Relaxed structures from a DFT study of the etch step *Ta + *F → TaF(g) (the Ta is an adatom, and takes F from the terrace) on Ta(110) with 0.8 F per nm² on its terrace

They can include metastable forms and reference structures, such as a clean host or a free molecule. Learned potentials proposed many of the starting structures, and made any amorphous part.

A slab (1 F and 65 Ta atoms), relaxed in r2SCAN+rVV10 with the first 32 atoms held:
66
Lattice="11.4097 0 0 -3.8032 10.7572 0 0 0 22.5" pbc="T T F"
Ta 0.951 1.345 6
Ta 3.803 1.345 6
Ta 6.656 1.345 6
Ta 9.508 1.345 6
Ta 0 4.034 6
Ta 2.852 4.034 6
Ta 5.705 4.034 6
Ta 8.557 4.034 6
Ta -0.951 6.723 6
Ta 1.902 6.723 6
Ta 4.754 6.723 6
Ta 7.606 6.723 6
Ta -1.902 9.412 6
Ta 0.951 9.412 6
Ta 3.803 9.412 6
Ta 6.656 9.412 6
Ta 0 0 8.329
Ta 2.852 0 8.329
Ta 5.705 0 8.329
Ta 8.557 0 8.329
Ta -0.951 2.689 8.329
Ta 1.902 2.689 8.329
Ta 4.754 2.689 8.329
Ta 7.606 2.689 8.329
Ta -1.902 5.379 8.329
Ta 0.951 5.379 8.329
Ta 3.803 5.379 8.329
Ta 6.656 5.379 8.329
Ta -2.852 8.068 8.329
Ta 0 8.068 8.329
Ta 2.852 8.068 8.329
Ta 5.705 8.068 8.329
Ta 0.962 1.342 10.636
Ta 3.803 1.35 10.637
Ta 9.513 1.341 10.639
Ta -0.012 4.015 10.624
Ta 1.891 6.73 10.589
Ta 7.602 6.722 10.638
Ta 3.817 9.431 10.624
Ta 6.662 9.403 10.636
Ta 6.647 1.348 10.651
Ta 2.857 4.045 10.673
Ta 5.707 4.032 10.68
Ta 8.551 4.041 10.651
Ta -0.965 6.733 10.656
Ta 4.746 6.715 10.674
Ta -1.907 9.416 10.67
Ta 0.936 9.422 10.657
Ta 0.853 5.315 12.825
Ta 2.88 8.182 12.822
Ta 8.594 0.011 12.916
Ta 2.839 0.065 12.9
Ta 5.664 0.052 12.919
Ta 7.68 2.637 12.861
Ta 1.915 2.67 12.891
Ta 4.755 2.651 12.94
Ta 10.462 2.651 12.915
Ta 6.692 5.39 12.94
Ta 9.446 5.399 12.918
Ta 5.729 8.062 12.891
Ta 8.492 8.058 12.901
Ta -3.8 10.755 12.878
Ta 3.699 5.451 13.028
Ta -0.024 8.084 12.964
F 5.202 4.39 14.27
Ta 1.823 6.787 14.685

A slab (1 F and 65 Ta atoms), relaxed in r2SCAN+rVV10 with the first 32 atoms held:
66
Lattice="11.4097 0 0 -3.8032 10.7572 0 0 0 22.5" pbc="T T F"
Ta 0.951 1.345 6
Ta 3.803 1.345 6
Ta 6.656 1.345 6
Ta 9.508 1.345 6
Ta 0 4.034 6
Ta 2.852 4.034 6
Ta 5.705 4.034 6
Ta 8.557 4.034 6
Ta -0.951 6.723 6
Ta 1.902 6.723 6
Ta 4.754 6.723 6
Ta 7.606 6.723 6
Ta -1.902 9.412 6
Ta 0.951 9.412 6
Ta 3.803 9.412 6
Ta 6.656 9.412 6
Ta 0 0 8.329
Ta 2.852 0 8.329
Ta 5.705 0 8.329
Ta 8.557 0 8.329
Ta -0.951 2.689 8.329
Ta 1.902 2.689 8.329
Ta 4.754 2.689 8.329
Ta 7.606 2.689 8.329
Ta -1.902 5.379 8.329
Ta 0.951 5.379 8.329
Ta 3.803 5.379 8.329
Ta 6.656 5.379 8.329
Ta -2.852 8.068 8.329
Ta 0 8.068 8.329
Ta 2.852 8.068 8.329
Ta 5.705 8.068 8.329
Ta 3.782 1.331 10.62
Ta 6.669 1.334 10.646
Ta -0.007 4.045 10.646
Ta 5.699 4.029 10.584
Ta 7.617 6.745 10.621
Ta -1.904 9.418 10.644
Ta 3.806 9.404 10.643
Ta 9.52 1.336 10.66
Ta 0.953 1.356 10.653
Ta 2.843 4.043 10.681
Ta 8.567 4.022 10.656
Ta -0.956 6.728 10.651
Ta 1.883 6.739 10.661
Ta 4.738 6.708 10.667
Ta 0.955 9.42 10.655
Ta 6.652 9.41 10.657
Ta 4.727 2.576 12.804
Ta 6.719 5.442 12.805
Ta 0.035 0.005 12.89
Ta 2.84 0.001 12.924
Ta -0.914 2.677 12.875
Ta -1.894 5.375 12.924
Ta 0.819 5.465 12.9
Ta -0.053 8.1 12.907
Ta 2.789 8.121 12.891
Ta 5.637 8.057 12.909
Ta 8.539 8.114 12.917
Ta 1.972 10.733 12.915
Ta 4.804 10.7 12.903
Ta 1.879 2.71 12.974
Ta 7.619 2.669 12.953
Ta 3.848 5.337 13.02
F 2.147 4.473 14.291
Ta 5.805 3.987 14.676

A slab (1 F and 65 Ta atoms, net moment 0.8 μB), relaxed in r2SCAN+rVV10 with the first 32 atoms held:
66
Lattice="11.4097 0 0 -3.8032 10.7572 0 0 0 22.5" pbc="T T F"
Ta 0.951 1.345 6
Ta 3.803 1.345 6
Ta 6.656 1.345 6
Ta 9.508 1.345 6
Ta 0 4.034 6
Ta 2.852 4.034 6
Ta 5.705 4.034 6
Ta 8.557 4.034 6
Ta -0.951 6.723 6
Ta 1.902 6.723 6
Ta 4.754 6.723 6
Ta 7.606 6.723 6
Ta -1.902 9.412 6
Ta 0.951 9.412 6
Ta 3.803 9.412 6
Ta 6.656 9.412 6
Ta 0 0 8.329
Ta 2.852 0 8.329
Ta 5.705 0 8.329
Ta 8.557 0 8.329
Ta -0.951 2.689 8.329
Ta 1.902 2.689 8.329
Ta 4.754 2.689 8.329
Ta 7.606 2.689 8.329
Ta -1.902 5.379 8.329
Ta 0.951 5.379 8.329
Ta 3.803 5.379 8.329
Ta 6.656 5.379 8.329
Ta -2.852 8.068 8.329
Ta 0 8.068 8.329
Ta 2.852 8.068 8.329
Ta 5.705 8.068 8.329
Ta 3.779 1.326 10.616
Ta 6.667 1.335 10.65
Ta -0.008 4.046 10.648
Ta 5.7 4.029 10.593
Ta 7.62 6.749 10.619
Ta -1.903 9.419 10.64
Ta 3.806 9.403 10.646
Ta 9.52 1.337 10.659
Ta 0.954 1.356 10.651
Ta 2.845 4.043 10.684
Ta 8.565 4.025 10.657
Ta -0.957 6.728 10.651
Ta 1.882 6.739 10.661
Ta 4.741 6.707 10.668
Ta 0.954 9.42 10.654
Ta 6.653 9.41 10.655
Ta 4.729 2.583 12.804
Ta 6.711 5.433 12.812
Ta 0.036 0.006 12.886
Ta 2.841 0.004 12.919
Ta -0.914 2.676 12.877
Ta -1.9 5.374 12.922
Ta 0.821 5.468 12.901
Ta -0.052 8.101 12.904
Ta 2.79 8.12 12.89
Ta 5.642 8.051 12.906
Ta 8.538 8.113 12.908
Ta 1.972 10.736 12.914
Ta 4.806 10.7 12.902
Ta 1.88 2.713 12.971
Ta 7.621 2.67 12.96
Ta 3.851 5.338 13.026
F 2.146 4.474 14.294
Ta 5.813 3.962 14.714

A slab (1 F and 65 Ta atoms), relaxed in r2SCAN+rVV10 with the first 32 atoms held:
66
Lattice="11.4097 0 0 -3.8032 10.7572 0 0 0 22.5" pbc="T T F"
Ta 0.951 1.345 6
Ta 3.803 1.345 6
Ta 6.656 1.345 6
Ta 9.508 1.345 6
Ta 0 4.034 6
Ta 2.852 4.034 6
Ta 5.705 4.034 6
Ta 8.557 4.034 6
Ta -0.951 6.723 6
Ta 1.902 6.723 6
Ta 4.754 6.723 6
Ta 7.606 6.723 6
Ta -1.902 9.412 6
Ta 0.951 9.412 6
Ta 3.803 9.412 6
Ta 6.656 9.412 6
Ta 0 0 8.329
Ta 2.852 0 8.329
Ta 5.705 0 8.329
Ta 8.557 0 8.329
Ta -0.951 2.689 8.329
Ta 1.902 2.689 8.329
Ta 4.754 2.689 8.329
Ta 7.606 2.689 8.329
Ta -1.902 5.379 8.329
Ta 0.951 5.379 8.329
Ta 3.803 5.379 8.329
Ta 6.656 5.379 8.329
Ta -2.852 8.068 8.329
Ta 0 8.068 8.329
Ta 2.852 8.068 8.329
Ta 5.705 8.068 8.329
Ta -0.004 4.045 10.648
Ta 5.69 4.017 10.586
Ta -0.95 6.722 10.645
Ta 7.625 6.747 10.615
Ta -1.9 9.412 10.633
Ta 0.951 9.414 10.648
Ta 3.803 9.412 10.645
Ta 6.653 9.412 10.64
Ta 3.794 1.343 10.666
Ta 6.656 1.343 10.662
Ta 9.506 1.341 10.663
Ta 0.941 1.359 10.653
Ta 8.562 4.025 10.661
Ta 2.837 4.052 10.664
Ta 1.896 6.732 10.655
Ta 4.741 6.721 10.654
Ta 6.726 5.476 12.765
Ta 11.385 -0.001 12.859
Ta -0.952 2.704 12.912
Ta 1.768 2.792 12.903
Ta -1.878 5.364 12.921
Ta 0.885 5.422 12.919
Ta -2.803 8.111 12.907
Ta 0.003 8.083 12.898
Ta 2.845 8.077 12.907
Ta 5.662 8.094 12.907
Ta -0.99 10.708 12.949
Ta 1.994 10.696 12.878
Ta 4.786 10.712 12.912
Ta 4.676 2.623 12.964
Ta 7.567 2.68 12.971
Ta 3.819 5.37 12.962
F 3.132 1.666 14.258
Ta 5.848 4.165 14.691

A slab (1 F and 65 Ta atoms, net moment 0.7 μB), relaxed in r2SCAN+rVV10 with the first 32 atoms held:
66
Lattice="11.4097 0 0 -3.8032 10.7572 0 0 0 22.5" pbc="T T F"
Ta 0.951 1.345 6
Ta 3.803 1.345 6
Ta 6.656 1.345 6
Ta 9.508 1.345 6
Ta 0 4.034 6
Ta 2.852 4.034 6
Ta 5.705 4.034 6
Ta 8.557 4.034 6
Ta -0.951 6.723 6
Ta 1.902 6.723 6
Ta 4.754 6.723 6
Ta 7.606 6.723 6
Ta -1.902 9.412 6
Ta 0.951 9.412 6
Ta 3.803 9.412 6
Ta 6.656 9.412 6
Ta 0 0 8.329
Ta 2.852 0 8.329
Ta 5.705 0 8.329
Ta 8.557 0 8.329
Ta -0.951 2.689 8.329
Ta 1.902 2.689 8.329
Ta 4.754 2.689 8.329
Ta 7.606 2.689 8.329
Ta -1.902 5.379 8.329
Ta 0.951 5.379 8.329
Ta 3.803 5.379 8.329
Ta 6.656 5.379 8.329
Ta -2.852 8.068 8.329
Ta 0 8.068 8.329
Ta 2.852 8.068 8.329
Ta 5.705 8.068 8.329
Ta -0.005 4.044 10.649
Ta 5.69 4.017 10.594
Ta -0.949 6.723 10.645
Ta 7.628 6.751 10.61
Ta -1.899 9.414 10.632
Ta 0.952 9.413 10.647
Ta 3.804 9.411 10.647
Ta 6.654 9.413 10.639
Ta 3.791 1.338 10.66
Ta 6.654 1.343 10.664
Ta 9.504 1.342 10.665
Ta 0.94 1.358 10.651
Ta 2.837 4.05 10.666
Ta 8.559 4.029 10.661
Ta 1.897 6.73 10.657
Ta 4.745 6.719 10.654
Ta 6.717 5.463 12.769
Ta -0.953 2.704 12.914
Ta 1.768 2.788 12.902
Ta -1.886 5.363 12.916
Ta 0.886 5.42 12.918
Ta -2.806 8.107 12.9
Ta 0.003 8.083 12.897
Ta 2.844 8.076 12.909
Ta 5.665 8.088 12.899
Ta -0.991 10.708 12.944
Ta 1.995 10.695 12.88
Ta 4.786 10.714 12.913
Ta 7.581 10.756 12.857
Ta 4.678 2.623 12.956
Ta 7.567 2.685 12.981
Ta 3.823 5.369 12.97
F 3.133 1.661 14.254
Ta 5.836 4.134 14.726

A slab (1 F and 65 Ta atoms, net moment 0.7 μB), relaxed in r2SCAN+rVV10 with the first 32 atoms held:
66
Lattice="11.4097 0 0 -3.8032 10.7572 0 0 0 22.5" pbc="T T F"
Ta 0.951 1.345 6
Ta 3.803 1.345 6
Ta 6.656 1.345 6
Ta 9.508 1.345 6
Ta 0 4.034 6
Ta 2.852 4.034 6
Ta 5.705 4.034 6
Ta 8.557 4.034 6
Ta -0.951 6.723 6
Ta 1.902 6.723 6
Ta 4.754 6.723 6
Ta 7.606 6.723 6
Ta -1.902 9.412 6
Ta 0.951 9.412 6
Ta 3.803 9.412 6
Ta 6.656 9.412 6
Ta 0 0 8.329
Ta 2.852 0 8.329
Ta 5.705 0 8.329
Ta 8.557 0 8.329
Ta -0.951 2.689 8.329
Ta 1.902 2.689 8.329
Ta 4.754 2.689 8.329
Ta 7.606 2.689 8.329
Ta -1.902 5.379 8.329
Ta 0.951 5.379 8.329
Ta 3.803 5.379 8.329
Ta 6.656 5.379 8.329
Ta -2.852 8.068 8.329
Ta 0 8.068 8.329
Ta 2.852 8.068 8.329
Ta 5.705 8.068 8.329
Ta 0.962 1.342 10.634
Ta 3.803 1.349 10.639
Ta 6.648 1.348 10.649
Ta 9.514 1.34 10.636
Ta -0.015 4.01 10.622
Ta 8.552 4.04 10.65
Ta 1.892 6.73 10.598
Ta 7.602 6.722 10.64
Ta 3.821 9.435 10.622
Ta 6.662 9.403 10.634
Ta 2.854 4.046 10.673
Ta 5.706 4.033 10.681
Ta -0.963 6.731 10.658
Ta 4.744 6.717 10.674
Ta -1.905 9.415 10.671
Ta 0.94 9.421 10.658
Ta 0.861 5.323 12.827
Ta 2.876 8.171 12.827
Ta 5.668 0.048 12.916
Ta 8.594 0.01 12.911
Ta 2.84 0.063 12.904
Ta 7.679 2.637 12.859
Ta 1.914 2.673 12.888
Ta 4.754 2.651 12.942
Ta 10.462 2.651 12.912
Ta 6.693 5.391 12.942
Ta 9.45 5.396 12.918
Ta 5.725 8.061 12.888
Ta 8.495 8.059 12.903
Ta -3.8 10.755 12.875
Ta 3.698 5.452 13.032
Ta -0.021 8.084 12.968
F 5.206 4.388 14.272
Ta 1.818 6.783 14.723

A molecule (1 F and 1 Ta atoms), relaxed in r2SCAN+rVV10:
2
pbc="F F F"
Ta -0.73 0.483 -0.218
F 0.73 -0.483 0.218

A slab (1 F and 65 Ta atoms), relaxed in r2SCAN+rVV10 with the first 32 atoms held:
66
Lattice="11.4097 0 0 -3.8032 10.7572 0 0 0 22.5" pbc="T T F"
Ta 0.951 1.345 6
Ta 3.803 1.345 6
Ta 6.656 1.345 6
Ta 9.508 1.345 6
Ta 0 4.034 6
Ta 2.852 4.034 6
Ta 5.705 4.034 6
Ta 8.557 4.034 6
Ta -0.951 6.723 6
Ta 1.902 6.723 6
Ta 4.754 6.723 6
Ta 7.606 6.723 6
Ta -1.902 9.412 6
Ta 0.951 9.412 6
Ta 3.803 9.412 6
Ta 6.656 9.412 6
Ta 0 0 8.329
Ta 2.852 0 8.329
Ta 5.705 0 8.329
Ta 8.557 0 8.329
Ta -0.951 2.689 8.329
Ta 1.902 2.689 8.329
Ta 4.754 2.689 8.329
Ta 7.606 2.689 8.329
Ta -1.902 5.379 8.329
Ta 0.951 5.379 8.329
Ta 3.803 5.379 8.329
Ta 6.656 5.379 8.329
Ta -2.852 8.068 8.329
Ta 0 8.068 8.329
Ta 2.852 8.068 8.329
Ta 5.705 8.068 8.329
Ta 0.937 1.332 10.628
Ta 9.509 1.346 10.646
Ta 2.841 4.042 10.594
Ta 8.556 4.028 10.645
Ta 4.761 6.741 10.628
Ta 0.955 9.416 10.645
Ta 3.802 9.411 10.645
Ta 6.657 9.411 10.639
Ta 3.806 1.343 10.652
Ta 6.662 1.34 10.661
Ta -0.007 4.047 10.67
Ta 5.708 4.032 10.652
Ta -0.955 6.726 10.666
Ta 1.887 6.725 10.67
Ta 7.611 6.719 10.653
Ta -1.896 9.41 10.653
Ta 1.884 2.629 12.835
Ta 3.854 5.415 12.835
Ta 4.742 2.697 12.933
Ta 7.653 2.668 12.908
Ta 10.426 2.718 12.884
Ta 6.674 5.348 12.921
Ta 9.445 5.393 12.889
Ta -0.035 8.123 12.889
Ta 2.815 8.09 12.884
Ta 5.723 8.076 12.903
Ta 8.529 8.088 12.9
Ta -0.917 10.75 12.922
Ta 1.937 10.719 12.908
Ta 4.765 10.748 12.891
Ta 7.605 10.738 12.902
Ta 0.922 5.399 13.136
Ta 2.834 4.047 14.81
F 1.238 5.173 15.256

A slab (1 F and 65 Ta atoms), relaxed in r2SCAN+rVV10 with the first 32 atoms held:
66
Lattice="11.4097 0 0 -3.8032 10.7572 0 0 0 22.5" pbc="T T F"
Ta 0.951 1.345 6
Ta 3.803 1.345 6
Ta 6.656 1.345 6
Ta 9.508 1.345 6
Ta 0 4.034 6
Ta 2.852 4.034 6
Ta 5.705 4.034 6
Ta 8.557 4.034 6
Ta -0.951 6.723 6
Ta 1.902 6.723 6
Ta 4.754 6.723 6
Ta 7.606 6.723 6
Ta -1.902 9.412 6
Ta 0.951 9.412 6
Ta 3.803 9.412 6
Ta 6.656 9.412 6
Ta 0 0 8.329
Ta 2.852 0 8.329
Ta 5.705 0 8.329
Ta 8.557 0 8.329
Ta -0.951 2.689 8.329
Ta 1.902 2.689 8.329
Ta 4.754 2.689 8.329
Ta 7.606 2.689 8.329
Ta -1.902 5.379 8.329
Ta 0.951 5.379 8.329
Ta 3.803 5.379 8.329
Ta 6.656 5.379 8.329
Ta -2.852 8.068 8.329
Ta 0 8.068 8.329
Ta 2.852 8.068 8.329
Ta 5.705 8.068 8.329
Ta 0.943 1.327 10.628
Ta 2.863 4.026 10.595
Ta 8.56 4.04 10.645
Ta 4.768 6.736 10.628
Ta 7.604 6.722 10.646
Ta -1.901 9.415 10.646
Ta 0.946 9.408 10.645
Ta 6.654 9.414 10.64
Ta 3.819 1.344 10.669
Ta 6.66 1.341 10.666
Ta 9.504 1.349 10.652
Ta -0.003 4.037 10.652
Ta 5.711 4.02 10.669
Ta -0.958 6.728 10.662
Ta 1.898 6.725 10.652
Ta 3.798 9.415 10.652
Ta 1.85 2.652 12.836
Ta 3.821 5.44 12.836
Ta 7.669 2.677 12.888
Ta 10.439 2.72 12.918
Ta 0.964 5.369 12.934
Ta 6.687 5.351 12.881
Ta 9.461 5.403 12.909
Ta -0.039 8.104 12.909
Ta 2.818 8.077 12.918
Ta 5.704 8.088 12.904
Ta 8.544 8.078 12.887
Ta -0.915 10.736 12.881
Ta 1.933 10.702 12.888
Ta 4.782 10.737 12.898
Ta 7.587 10.751 12.904
Ta 4.782 2.67 13.134
Ta 2.873 4.019 14.812
F 4.467 2.891 15.256

A slab (1 F and 65 Ta atoms, net moment 1.1 μB), relaxed in r2SCAN+rVV10 with the first 32 atoms held:
66
Lattice="11.4097 0 0 -3.8032 10.7572 0 0 0 22.5" pbc="T T F"
Ta 0.951 1.345 6
Ta 3.803 1.345 6
Ta 6.656 1.345 6
Ta 9.508 1.345 6
Ta 0 4.034 6
Ta 2.852 4.034 6
Ta 5.705 4.034 6
Ta 8.557 4.034 6
Ta -0.951 6.723 6
Ta 1.902 6.723 6
Ta 4.754 6.723 6
Ta 7.606 6.723 6
Ta -1.902 9.412 6
Ta 0.951 9.412 6
Ta 3.803 9.412 6
Ta 6.656 9.412 6
Ta 0 0 8.329
Ta 2.852 0 8.329
Ta 5.705 0 8.329
Ta 8.557 0 8.329
Ta -0.951 2.689 8.329
Ta 1.902 2.689 8.329
Ta 4.754 2.689 8.329
Ta 7.606 2.689 8.329
Ta -1.902 5.379 8.329
Ta 0.951 5.379 8.329
Ta 3.803 5.379 8.329
Ta 6.656 5.379 8.329
Ta -2.852 8.068 8.329
Ta 0 8.068 8.329
Ta 2.852 8.068 8.329
Ta 5.705 8.068 8.329
Ta 0.936 1.324 10.617
Ta 9.503 1.348 10.646
Ta 2.853 4.033 10.633
Ta 8.558 4.034 10.645
Ta 4.769 6.744 10.617
Ta 7.611 6.719 10.647
Ta -1.896 9.41 10.647
Ta 0.951 9.412 10.645
Ta 3.798 9.416 10.646
Ta 6.656 9.412 10.641
Ta 3.813 1.341 10.662
Ta 6.661 1.34 10.659
Ta -0.007 4.042 10.663
Ta 5.711 4.025 10.663
Ta -0.956 6.727 10.66
Ta 1.892 6.726 10.664
Ta 1.821 2.575 12.818
Ta 3.885 5.493 12.817
Ta 7.658 2.667 12.9
Ta 10.416 2.72 12.913
Ta 6.699 5.345 12.913
Ta 9.458 5.401 12.901
Ta -0.038 8.109 12.901
Ta 2.809 8.097 12.915
Ta 5.717 8.086 12.909
Ta 8.54 8.08 12.887
Ta -0.906 10.729 12.914
Ta 1.939 10.714 12.9
Ta 4.771 10.744 12.888
Ta 7.593 10.739 12.909
Ta 4.745 2.694 12.967
Ta 0.961 5.371 12.969
Ta 2.852 4.035 14.789
F 2.841 4.036 16.674
